First-principles data

Formula, System, Functional, Remark, Result
O vacancy with added F near the amorphous ZrO2/amorphous Al2O3 interface, 0.1 angstroms inside the Al2O3 (amorphous) from interface 1, HISS, one site in one model; the defect moves or rebonds away from this site; includes a wider rearrangement of the stack; involves a charge at which the stack's own anions bond to each other; the same calculation in HSE06 missed its lab check, "E_t − E_v (+3/+1), a-ZrO2 1.07 eV"
an O vacancy with added 2 H near the interface of amorphous ZrO2 on amorphous SiO2, 0.3 Å into the amorphous ZrO2 from interface 1, HISS, one site in one model; a metastable level in HSE06; the passivant doesn't stay bonded at the defect; the defect moves or rebonds away from this site; the same calculation in HSE06 missed its lab check, "E_t − E_v (+3/+2), a-ZrO2 2.02 eV"